Calculated properties

Q: What does harmonic transition-state theory on rev-vdW-DF2 give for the loss of one O atom from adsorbed RuO<sub>4</sub> to the Al/Ru-terminated RuAl(110) surface, leaving RuO<sub>3</sub>* and O* (remark: this method missed its lab check on barriers; it probably has a faster way to split; further bonds break past the saddle)?
A: The log10(k<sub>1</sub>/s⁻¹), forward step, T = 200 °C is 10.1, the log10(k<sub>1</sub>/s⁻¹), forward step, T = 300 °C is 10.7, the log10(k<sub>1</sub>/s⁻¹), forward step, T = 400 °C is 11.2, the 300 °C reverse rate constant per site at unit coverages, log10(k/s⁻¹) is 9.1 and the log10 of the reactive sticking coefficient at 300 °C is 0.0.